Formula & Space group & Case & Method & Remark & Result \\
\hline
MoO$_2$Cl$_2$* → MoOCl$_2$* + O* on Mo-precovered, Si-terminated Mo$_3$Si(110) (17.7 Mo/nm²) & - & 1.35 nm² cell & rev-vdW-DF2 & this method missed its lab check on clean surfaces' barriers; an adsorbed state may be short-lived; it may split as it lands; the barrier may be far too high, as the path may not begin at the reactant's lowest pose & activation barrier from the adsorbed reactant 0.47 eV \\
beta-trisilicon tetranitride & - & (Si$_{\mathrm{N}}$ + Mg$_{\mathrm{Si}}$) complex, on the N site with 3 Si neighbours at a mean 1.73 Å, net spin 1 μB at charge +2 and 0 μB at charge +1, in a metastable form at charge +2 & HSE & such values missed their lab check & emission width at 0 K (electron capture at charge +2) 0.68 eV \\
zinc-blende ZnS(110) surface with one H$_2$S for every top-layer Zn, a third of them dissociated into SH and H & - & surface S atom (bonded to Zn, and to Si of the adsorbate; accepting 2 H bonds from S; 0.2 Å below the adsorbate-free surface's top heavy atom) beside the adsorbed product of the step S-H* + Si2Cl6 → S-Si(SiCl3)Cl2* + HCl (SiCl3 = trichlorosilyl), coverage 0.82 per nm² & r2SCAN ΔSCF on r2SCAN+rVV10 geometries & its lab check passed, but had no case like this; the surface is metastable, as it has a lower form; the product may have lower forms & core-level S 2p3/2 binding energy (from the vacuum level of the adsorbate-free surface, calibrated to one measured line) 166.53 eV; core-level S 2p3/2 binding-energy shift (relative to the substrate's own line) 0.16 eV; initial-state part of the S 2p3/2 shift (relative to the substrate's own line) -0.24 eV; final-state (screening) part of the S 2p3/2 shift (relative to the substrate's own line) 0.40 eV \\
a-GeSe$_2$ & - & reaction Ge-Se + H2O → Ge-OH + H-Se of one molecule with one Ge-Se bond, at one 2.36 Å bond picked as typical, with the attacked Ge bonded to 4 Se, and the leaving Se to 2 Ge at an angle of 95° to the bond & r2SCAN+rVV10 & barely checked against measurements; a learned potential made the glass; probably about 0.2 eV too low, to judge by coupled cluster on molecules; a higher saddle may lie on the way & transition-state energy (relative to the free gas and the empty glass) 0.77 eV; activation barrier (from the molecule's lowest state beside the bond) 1.21 eV \\
β-gallia & C2/m & (S$_{\mathrm{O}}$ + Li$_{\mathrm{Ga}}$) complex, charge -2, on the O site with 3 Ga at 1.84 to 1.94 Å and the Ga site with 4 O at 1.84 to 1.87 Å & r²SCAN & - & Bader charge of O (mean over 3 atoms 3.9 Å from the defect's centre) -1.31 e \\
a single Sn adatom at a B step (with a triangular microfacet) of Ti(0001) & - & - & transition-state theory on PBEsol & the same calculation in r2SCAN+rVV10 missed its lab check on barriers; the adatom is metastable, as it's lower once it enters or rearranges the surface; the prefactor is assumed, and may be tenfold off; only a scale, as the barrier is under 3 kT & rate per path of descending the step by exchange (25 °C) 1.1e+11 s⁻¹; rate per path of descending the step by exchange (100 °C) 1.9e+11 s⁻¹; rate per path of descending the step by exchange (250 °C) 3.7e+11 s⁻¹; rate per path of descending the step by exchange (400 °C) 5.3e+11 s⁻¹ \\
amorphous Ga-Zn oxide (Ga:Zn = 1:2) & - & Zn atom (neighbours O at 1.93, 1.96 and 2.03 Å; H at 1.60 Å; nearest metal Zn at 2.91 Å; 1.6 Å from the defect) at an O vacancy holding two H (charge 0; as two H on metals; the missing O was bonded to 4 Zn; nearest metals Zn at 1.6 Å, Zn at 1.8 Å, Zn at 2.3 Å, Zn at 2.6 Å and Zn at 3.4 Å) & LAK on r2SCAN geometries & such values missed their lab check; a learned potential made the glass & quadrupole coupling C_Q of ⁶⁷Zn 27.9 MHz; field-gradient asymmetry η 0.16 \\
fivefold site of ScF$_3$(100) & - & ligand transfer F* + SiCl3(CH3) → Cl* + SiFCl2(CH3), which hands Cl to a top Sc atom (originally bonded to 5 F), 1.62 nm² cell & rev-vdW-DF2//r2SCAN+rVV10 & not checked against measurements & adsorption energy before reaction (negative if bound) -0.64 eV; reaction energy (from the separated reactants to the separated products) -0.34 eV; reaction energy (from the separated reactants to the adsorbed products, before desorption) -0.69 eV; desorption energy of the gaseous product 0.36 eV \\
alpha-Al2O3 & R-3c & C on Al's site next to Si on Al's site, charge +1, spin 1/2, about C3 symmetry, nucleus: Al with 6 O at 1.84 to 1.97 Å, 2.84 Å from the atom with the most spin, mean of 3 alike & HSE & the isotropic part lacks core polarization & isotropic ²⁷Al hyperfine coupling a 2.55 MHz; axial ²⁷Al hyperfine coupling b (A∥ = a + 2b) 0.96 MHz \\
hydroxylated bixbyite In$_2$O$_3$(111) surface with 3.4 bridging OH groups per nm² & - & surface In atom (bonded to 5 O; 1.5 Å below the adsorbate-free surface's top heavy atom) beside the adsorbed product of the step O-H* + GaMe3 → O-GaMe2* + CH4, coverage 0.56 per nm² & r2SCAN on r2SCAN+rVV10 geometries & the product may have lower forms & Bader charge of In (ground state) 1.88 e; Bader charge of In (with the core hole, counting its charge) 2.28 e \\
interstitial metal atom, Pb, in a-SiN:H with hydrogen concentration of 20 at.% & - & charge 0, mean over cells & r²SCAN & the glass is a bond-switching model; the guest binds to a flaw of the glass in some cells & Bader charge of Pb (at the start of migration) 1.19 e; net spin moment (at the start of migration) 0.0 μB; distance from Pb to its nearest atom (at the start of migration) 2.21 Å; strain energy of the glass (at the start of migration) 5.23 eV \\
rhombohedral antimony tritelluride & - & As$_{\mathrm{i}}$ center, in the growth that favours it most, with chemical potentials relative to the elements of 0 eV for As & r2SCAN+rVV10 with HSE06 band edges & an unsure finite-size correction; a lower state may be missing; not checked against measurements & formation energy with Fermi level at valence band top (charge +3) 1.45 eV; formation energy with Fermi level at valence band top (charge +1) 1.75 eV; formation energy with Fermi level at valence band top (charge 0) 1.92 eV \\